At the PBEsol + Boltzmann transport with a constant relaxation time level, TiAl2 (I4_1/amd) (structure optimized with r2SCAN) (remark: the same calculation in r2SCAN missed its lab check on Hall coefficients for a constant mean free path; so anisotropic that a polycrystal's value can lie far from the mean) shows a 295 K ordinary Hall coeff. (low field, B along a, − for electrons, + for holes) of -0.648 ×10⁻¹⁰ m³/C, an ordinary Hall coefficient R0 in the low-field limit (T = 295 K, H ∥ c, negative for electrons) of -6.10 ×10⁻¹⁰ m³/C and an ordinary ⟨RH⟩ (295 K, B → 0, orientation average) of -2.46 ×10⁻¹⁰ m³/C.
At the r²SCAN level, β-Ga2O3 (space group C2/m) doped with 3.2×10²¹ cm⁻³ Nb (8.33% substitution on the Ga sublattice) (neutral impurity under periodic boundary conditions, site surrounded by 6 O, site-symmetry group m (Cs), cell held at the undoped r2SCAN lattice, without spin-orbit coupling) (remark: not checked against measurements; dopant states pin the Fermi level, so the carrier count is an estimate) shows a total spin moment per impurity of 1.82 Bohr magnetons, a Nb magnetic moment of 1.37 Bohr magnetons and a magnetic moment on the neighbours of Nb of 0.04 Bohr magnetons.
According to harmonic transition-state theory on r2SCAN+rVV10//rev-vdW-DF2, the reaction W((CH3)3CN)(N(CH3)2)* → W(N(CH3)2)* + (CH3)3CN* on Si-terminated tetragonal WSi2(112) (remark: the same calculation in rev-vdW-DF2 missed its lab check on barriers) has a lg(k_fwd/s⁻¹) at 200 °C of -6.1, a lg(k_fwd/s⁻¹) at 300 °C of -2.9, a lg(k_fwd/s⁻¹) at 400 °C of -0.7 and a lg(k_rev/s⁻¹) at 300 °C, site-normalised, unit coverages of -1.5.
At the RPBE level, TiSi2 (Fddd) (C54 structure, axes b < a < c, in compression along [010], other stresses relaxed) (remark: past the first instability in r2SCAN) shows a compressive load per unit instantaneous area at 14% axial shortening of 49.6 GPa, a compressive load per unit instantaneous area at 14.6% axial shortening of 50.3 GPa, a compressive load per unit instantaneous area at 15% axial shortening of 50.3 GPa, a compressive load per unit instantaneous area at 15.3% axial shortening of 49.9 GPa, a compressive load per unit instantaneous area at 15.6% axial shortening of 49.5 GPa and a compressive load per unit instantaneous area at 16% axial shortening of 48.1 GPa.